Ir2Pt(100) surface [I4/mmm], 6.8-Å-thick slab by HSE06 hybrid DFT (remark: doubtful: it includes the strain energy of another functional's geometry) => surface energy γ 2.81 J/m2
Ce2Pd2Pb(100) surface [P4/mbm], 7.8-Å-thick slab by r2SCAN meta-GGA => surface energy γ 1.31 J/m2
PdAgZn2(110) surface [Fm-3m], 8.7-Å-thick slab by rev-vdW-DF2 (remark: doubtful: it includes the strain energy of another functional's geometry) => surface energy γ 1.16 J/m2
Ca3LaGe2(110) surface [Pmc2_1], 12.7-Å-thick slab by HISS (remark: doubtful: it includes the strain energy of another functional's geometry) => surface energy γ 0.86 J/m2